DFT results

formula; symmetry; case; functional; remark; log10 of the solubility in B atoms per host atom (400 °C); log10 of the solubility in B atoms per host atom (800 °C)
Rh; Fm-3m; B trapped at a vacancy, vacancies in equilibrium, under 1 bar each of B2H6 and H2, if no compound forms; DFT-r2SCAN; "not checked against measurements; beyond the dilute limit, so only a formal value"; -0.6; 2.1